Computed values

Ge on Ga's site with added H near the interface of Al2O3 on cation-terminated In0.5Ga0.5As(001), 3.6 Å from interface 1 into the In₀.₅Ga₀.₅As, whose upper (001) face is cation-terminated and abuts Al₂O₃ | HSE06 (remark: one site in one model; shallow levels aren't counted; the passivant doesn't stay bonded at the defect; includes a wider rearrangement of the stack) | equilibrium defect charge state across the full band gap of In₀.₅Ga₀.₅As: 2 e